Simulation summary

formula	symmetry	system	method	remark	result
InGaZnO4	P2/m	Hf on In's site next to interstitial O, Ga and Zn ordered in rows, charge 0, spin 1/2, on the In site with 6 O at a mean 2.19 Å, about Cs symmetry, nucleus: In with 6 O at 2.09 to 2.25 Å, 4.45 Å from the atom with the most spin, mean of 2 alike	HSE06	this charge is never the stable one	¹¹⁵In nuclear quadrupole coupling constant 229 MHz; asymmetry parameter η 0.73; local spin population from Voronoi analysis 0.002 electrons; atomic p spin population ρ_p (PAW sphere) 0.001 electrons; atomic d spin population ρ_d (PAW sphere) 0.001 electrons
bixbyite In2O3	-	aluminum dopant on an indium site (Al_{In}), charge +1, spin 1/2, on the In site with 6 O at a mean 2.19 Å, about C2 symmetry, nucleus: In with 5 O at 2.11 to 2.19 Å, 2.53 Å from the atom with the most spin, mean of 2 alike	PBEsol on HSE06 geometries	-	¹¹⁵In nuclear quadrupole coupling constant -128 MHz; local spin population from Voronoi analysis 0.004 electrons